First-principles data

r²SCAN gives orthorhombic SrCa₂MoN₄ (Pmn2₁, #31) a median of the optical transition energies of 6.088 eV.

mBJ gives monoclinic Rb₂PbCd₂Se₄ (C2/m, #12) (under an applied pressure of 6 GPa) a median of the optical transition energies of 5.447 eV.

rev-vdW-DF2 gives tetragonal K₂HfBr₅I (I4mm, #107) (same cell size and shape as Tl₂HfBr₅I) a median of the optical transition energies of 7.002 eV.

r²SCAN gives monoclinic Ba₂La₂O₅ (P2₁/c, #14) a median of the optical transition energies of 8.545 eV.

LDA gives monoclinic ordered Tl₂Cd₀.₅Hg₀.₅Se₂ (P2/m, #10) a median of the optical transition energies of 2.691 eV.

r²SCAN gives tetragonal MgTe (P4₂/mnm, #136) (+1% strain along [100], no Poisson relaxation) a median of the optical transition energies of 5.625 eV, an elastic strain energy of 0.340 meV atom⁻¹ and a tension-positive uniaxial stress of 0.358 GPa.

r²SCAN gives rhombohedral ordered Cd₀.₂₅Zn₀.₇₅O (R3̄m, #166) (-2% (0001) biaxial strain) a median of the optical transition energies of 7.860 eV, an elastic strain energy of 8.580 meV atom⁻¹ and an average in-plane normal stress (+ tensile, − compressive) of -6.436 GPa.

GGA-PBEsol predicts that monoclinic CoPS (P2₁/c, #14) has a median of the optical transition energies of 2.996 eV and a relative energy vs. the Pca21 polymorph of 11.11 meV atom⁻¹.

GGA-PBEsol predicts that hexagonal Na₂TaVS₄ (P6̄, #174) (remark: doubtful: two programs disagree under PBEsol) has a median of the optical transition energies of 2.940 eV.

AM05 gives orthorhombic Zr₂N₂Te (Immm, #71) (+3% (001) biaxial strain) a median of the optical transition energies of 3.500 eV.

G0W0+BSE gives monoclinic In₂Si₂O₇ (C2/m, #12) (under an applied pressure of 10 GPa) a median of the optical transition energies of 11.21 eV.

r²SCAN predicts that ilmenite ZnSnO₃ (+1.5% shear deformation between [112̄0] and [0001]) has a median of the optical transition energies of 9.110 eV, an elastic strain energy of 0.262 meV atom⁻¹ and a σ_shear of 0.470 GPa.